DFT results

crystal  symmetry  theory  result
KSbCl6  No. 15  r2SCAN+rVV10  average Bader volume of K 20.4 Å^3; average Bader volume of Sb 12.2 Å^3; average Bader volume of Cl 31.7 Å^3
AgZn2In2  No. 127  r2SCAN  average Bader volume of Ag 21.6 Å^3; average Bader volume of Zn 16.2 Å^3; average Bader volume of In 22.5 Å^3
Ba8RhPt2Ag  P2/m  r2SCAN  average Bader volume of Ba 42.2 Å^3; average Bader volume of Rh 48.0 Å^3; average Bader volume of Pt 48.7 Å^3; average Bader volume of Ag 53.7 Å^3
WFe3Ir4  No. 12  r2SCAN  average Bader volume of W 12.6 Å^3; average Bader volume of Fe 9.7 Å^3; average Bader volume of Ir 17.0 Å^3
K2As  R-3m  r2SCAN+rVV10  average Bader volume of K 24.0 Å^3; average Bader volume of As 50.4 Å^3
Nb6RuAu  No. 200  r2SCAN  average Bader volume of Nb 15.7 Å^3; average Bader volume of Ru 21.7 Å^3; average Bader volume of Au 22.8 Å^3
Ca2Ir4ZnGa3  No. 115  r2SCAN  average Bader volume of Ca 13.2 Å^3; average Bader volume of Ir 24.8 Å^3; average Bader volume of Zn 13.5 Å^3; average Bader volume of Ga 13.8 Å^3
Li3PuSe3  No. 148  r2SCAN  average Bader volume of Li 3.9 Å^3; average Bader volume of Pu 21.7 Å^3; average Bader volume of Se 42.3 Å^3
Ca3Co4Si4  I-43m  r2SCAN  average Bader volume of Ca 13.0 Å^3; average Bader volume of Co 15.1 Å^3; average Bader volume of Si 19.6 Å^3
MgNb2Rh2  No. 127  r2SCAN  average Bader volume of Mg 6.8 Å^3; average Bader volume of Nb 16.2 Å^3; average Bader volume of Rh 22.6 Å^3
NiPt3  No. 187  r2SCAN  average Bader volume of Ni 10.3 Å^3; average Bader volume of Pt 15.8 Å^3
RbCuBr2F  P21/m  r2SCAN+U+rVV10  average Bader volume of Rb 26.1 Å^3; average Bader volume of Cu 12.1 Å^3; average Bader volume of Br 34.1 Å^3; average Bader volume of F 15.6 Å^3
Al2GeSe4  No. 66  r2SCAN  average Bader volume of Al 6.0 Å^3; average Bader volume of Ge 20.9 Å^3; average Bader volume of Se 33.6 Å^3
Sc3O2F5  Pnma  r2SCAN  average Bader volume of Sc 8.2 Å^3; average Bader volume of O 12.0 Å^3; average Bader volume of F 11.7 Å^3
Sc2Ir3Ga  No. 164  r2SCAN  average Bader volume of Sc 9.0 Å^3; average Bader volume of Ir 21.2 Å^3; average Bader volume of Ga 11.5 Å^3
KLu2CuS4  No. 63  r2SCAN  average Bader volume of K 19.2 Å^3; average Bader volume of Lu 13.8 Å^3; average Bader volume of Cu 13.0 Å^3; average Bader volume of S 28.3 Å^3
Ca2Zn4Al3  No. 64  r2SCAN  average Bader volume of Ca 14.2 Å^3; average Bader volume of Zn 22.4 Å^3; average Bader volume of Al 17.7 Å^3
Cs3PaSe8  No. 121  r2SCAN+rVV10  average Bader volume of Cs 38.8 Å^3; average Bader volume of Pa 19.4 Å^3; average Bader volume of Se 36.3 Å^3
Zn4FeSe5  No. 8  r2SCAN  average Bader volume of Zn 14.7 Å^3; average Bader volume of Fe 14.7 Å^3; average Bader volume of Se 30.8 Å^3
C6H6N2O4S  P21  r2SCAN+rVV10  average Bader volume of C 10.8 Å^3; average Bader volume of H 4.8 Å^3; average Bader volume of O 16.8 Å^3; average Bader volume of N 11.6 Å^3; average Bader volume of S 5.5 Å^3
NbPd12In3  No. 123  r2SCAN  average Bader volume of Nb 12.6 Å^3; average Bader volume of Pd 16.3 Å^3; average Bader volume of In 14.7 Å^3
Mg3Rh2Si3  No. 62  r2SCAN  average Bader volume of Mg 6.2 Å^3; average Bader volume of Rh 26.6 Å^3; average Bader volume of Si 20.4 Å^3
Mg3Rh3Sn  No. 166  r2SCAN  average Bader volume of Mg 5.9 Å^3; average Bader volume of Rh 26.6 Å^3; average Bader volume of Sn 21.5 Å^3
MnAmS3  No. 62  r2SCAN  average Bader volume of Mn 9.8 Å^3; average Bader volume of Am 19.4 Å^3; average Bader volume of S 22.1 Å^3
Sc4Ni2PdCu  No. 166  r2SCAN  average Bader volume of Sc 11.0 Å^3; average Bader volume of Ni 21.2 Å^3; average Bader volume of Pd 24.7 Å^3; average Bader volume of Cu 20.8 Å^3
SrAm2(PO4)2  No. 166  r2SCAN  average Bader volume of Sr 16.3 Å^3; average Bader volume of Am 19.2 Å^3; average Bader volume of P 2.7 Å^3; average Bader volume of O 13.5 Å^3
Sc4SbSe2S  No. 10  r2SCAN  average Bader volume of Sc 11.6 Å^3; average Bader volume of Sb 34.9 Å^3; average Bader volume of Se 30.1 Å^3; average Bader volume of S 26.6 Å^3
CsK2CuO2  I4/mmm  r2SCAN  average Bader volume of Cs 36.0 Å^3; average Bader volume of K 19.4 Å^3; average Bader volume of Cu 23.9 Å^3; average Bader volume of O 17.9 Å^3
NbCu3Zn2  No. 123  r2SCAN  average Bader volume of Nb 15.0 Å^3; average Bader volume of Cu 13.3 Å^3; average Bader volume of Zn 12.3 Å^3
Ti3Fe4Ge4  No. 71  r2SCAN  average Bader volume of Ti 10.9 Å^3; average Bader volume of Fe 12.9 Å^3; average Bader volume of Ge 18.5 Å^3
LaIr6Ge3Si  No. 187  r2SCAN  average Bader volume of La 18.9 Å^3; average Bader volume of Ir 18.1 Å^3; average Bader volume of Ge 12.7 Å^3; average Bader volume of Si 7.3 Å^3
Cs2AgRuCl6  No. 225  r2SCAN+rVV10  average Bader volume of Cs 34.3 Å^3; average Bader volume of Ag 18.0 Å^3; average Bader volume of Ru 13.7 Å^3; average Bader volume of Cl 26.8 Å^3